DFT results

At the r2SCAN meta-GGA level, an O atom (bonded to 3 In and 1 Zn; 3.29 Å from the defect) at interstitial H (charge -1; as H on metal; nearest metals Zn at 1.6 Å, Zn at 1.8 Å, Zn at 3.0 Å, Zn at 3.6 Å and Ga at 3.7 Å) in a-In–Ga–Zn–O with cation ratio In:Ga:Zn = 3:1:2 (remark: such values missed their lab check; a learned potential made the glass; usually not the lowest form at this charge; includes a lasting rearrangement of the glass) shows a ¹⁷O quadrupolar coupling constant C_Q of -1.33 MHz and an asymmetry parameter η of the electric field gradient tensor of 0.66.
At the HSE06 on r²SCAN+rVV10 geometries level, non-polar orthorhombic (Pbcn) HfO2 with N on 1.56% of the anion sites and H on 1.56% of the anion sites (unstrained Hf32O62NH supercell) (remark: not checked against measurements) shows a calculated Eg (counting any defect levels) of 5.45 eV.
According to DFT (PBEsol), polar orthorhombic HfO2 (space group Pca2_1) with 6.25% of the cations replaced by Al and 3.12% of the anions replaced by H (zero stress, one Hf30Al2O62H2 SQS supercell, best unconstrained minimum-energy path found for switching 32 f.u.) (remark: not checked against measurements) has a ferroelectric switching energy barrier of 58.8 meV per formula unit.
At the r²SCAN with a full core hole level, an O atom (neighbours Zn at 1.93 Å (which has 4 O), In at 2.06 Å (5 O), In at 2.13 Å (6 O)) in amorphous InGaZnO4 (cooled at 270 K/ps) (defect-free, quenched sample 6, 1 eV broadening, energy scale calibrated to ZnO's measured peak) (remark: such values missed their lab check; a learned potential made the glass) shows an onset energy of the oxygen K-edge NEXAFS spectrum at the 0.25 Mb level of 531.10 eV, a spectral centroid Ec of the oxygen K-edge absorption in the range 528 to 548 eV of 538.50 eV, an O K-edge XAS peak position (1st of 2 peaks) of 533.5 eV and an O K-edge absorption peak energy (2nd of 2 peaks) of 538.3 eV.
According to PBEsol ΔSCF on r²SCAN+rVV10 geometries, a C atom (in C2H6Ga; bonded to 3 H and Ga; one of 2 alike) of reacted GaMe3 (split into C2H6ClGa (with Cl from the slab, on Cl) and CH3 (on Ge)) on Si0.5Ge0.5(100)-(2×1), with one Cl on each dimer atom (coverage 0.82 per nm²) (remark: its lab check passed, but had no case like this; one random arrangement of the alloy; other products may be lower) has a C 1s binding energy (referenced to the vacuum level of the adsorbate-free surface, calibrated to one measured line) of 289.13 eV.
At the ωB97M-V/SMD//B3LYP-D4 level, the aqueous cleavage of the Ge-O bond of Ge(GeH3)3-OGeH3 (a cluster model of germanium's native oxide) by HF2⁻ (3 further explicit waters, etchant at 1 mol/L, associative path) (remark: this method missed its lab check; no saddle was found, so a constrained structure stands in for it) shows an electronic energy of the first saddle point (Ge–F bond formation) measured from the separated reactants of -5.5 kJ/mol.
At the PBEsol on HSE06 geometries level, As at a substitutional site adjacent to N at a substitutional site (AsC–NC) in diamond (carbon) (spin-1/2 center with charge +1, near-Cs symmetry) shows a summed spin population Σρ(As) of 0.01 electrons, a summed spin population Σρ(C) of 0.82 electrons and a summed spin population Σρ(N) of 0.17 electrons.
At the RPBE on r²SCAN geometries level, Si_Ru substitutional defect in amorphous Ru72B28 (site-averaged) (remark: not checked against measurements; a learned potential made the glass; some hops end in hardly any well; other atoms move most in some hops; sites were chosen for an easy hop of the host's atom) shows a ΔE‡ for the hop into a neighboring Ru vacancy of 0.79 eV.
At the r2SCAN meta-GGA level, interphase-boundary diffusion of Cl along coincidence-matched Mo(110)/N-terminated WC-prototype TaN(0001) (15:14 surface unit cells, twist angle 0.4°, in-plane strain in TaN of 1.4% and -0.7%) (remark: this method missed its lab check; an idealized interface) shows an Em of the substitutional Cl–Mo vacancy pair along [-111] of 3.60 eV, an Em of the substitutional Cl–Mo vacancy pair along [1-12] of 2.01 eV, a diffusion barrier of the Cl interstitial or interstitialcy along [-111] of 2.88 eV and a diffusion barrier of the Cl interstitial or interstitialcy along [1-12] of 1.83 eV.
According to r²SCAN+rVV10, the reaction Ga-O + HF → Ga-F + H-O of one molecule with one Ga-O bond in Ga2O3 in the amorphous state (attack on the Ga of an GaO4 unit at one 1.84 Å bond chosen for a low saddle point, leaving O shared by 3 Ga at 94° and 118° to that bond) (remark: barely checked against measurements; a learned potential made the glass; probably about 0.2 eV too low, to judge by coupled cluster on molecules; the search is unsure in glasses with a metal; the attacked bond doesn't fully break) has a transition-state energy relative to the gas-phase molecule and pristine glass of -0.40 eV and an activation barrier ΔE‡ referenced to the molecule's most stable precursor state at the bond of 0.12 eV.
At the r²SCAN on HSE06 geometries level, N on O's site next to Zn on Sn's site in rutile SnO2 in P42/mnm (charge +2, spin 1/2, about C1 symmetry, nucleus: O with 1 N at 1.35 Å and 2 Sn at 2.14 to 2.30 Å, 1.35 Å from the atom with the most spin) (remark: in a test radical the isotropic part was over 25% off the all-electron value) shows a ¹⁷O isotropic hyperfine coupling constant of -33.1 MHz and an anisotropic part b of the ¹⁷O hyperfine interaction (A∥ = a_iso + 2b) of -32.2 MHz.
At the r²SCAN on r²SCAN+rVV10 geometries level, a surface O atom (bonded to Si, and to Cu of the adsorbate; 0.2 Å below the adsorbate-free surface's top heavy atom) beside the adsorbed product of the step O-H* + Cu(acac)2 → O-Cu(acac)* + Hacac on α-cristobalite SiO2(101) with 4.9 single silanols per nm² (coverage 0.61 per nm²) (remark: the product may have lower forms) shows an initial-state Bader charge of O (no core hole) of -1.43 e and a Bader atomic charge q(O) in the core-hole final state, hole charge counted of -0.82 e.